First-principles data

We ran r2SCAN on a neutral Ge vacancy in NiGe2 [Cmce] (site 8e at 0.25 0.24 0.25, Ge-rich) and found that its unrelaxed formation energy is 0.82 eV and its change of net moment is 0.0 μB.